Computed values

- LiGaS2 (I-42d): DFT-PBEsol median optical excitation energy 6.184 eV
- Pb$_{4}$Se$_{3}$Te (Imm2, no. 44), (100) face, 6.2 Å film: HISS+SOC calculated smallest valence-to-conduction band gap at the same k-point 1.256 eV